Computed values

Formula & Space group & System & Functional & Remark & Result & measured \\
\hline
hexagonal tungsten disulfide (WS$_2$) & P6$_3$/mmc & ε_[1$\bar{1}$00] = +1.5%, uniaxial & PBE+D3(BJ) & - & cell parameter a 3.187 Å; cell length c 12.11 Å; density 7.803 g/cc; average nearest-neighbor distance 2.407 Å; shortest W nearest-neighbour distance 2.407 Å; d$_{max}$ from W to its first coordination shell 2.419 Å & unstrained WS2 (2H, P63/mmc): a = 3.16 Å; unstrained WS2 (hexagonal, P63/mmc): density 7.5 g/cm³ (298 K) \\
monoclinic RuNiGeSi & Pm & - & DFT (PBE) & doubtful: it includes the strain energy of another functional's geometry & formation energy from the elements -0.39 eV/atom & - \\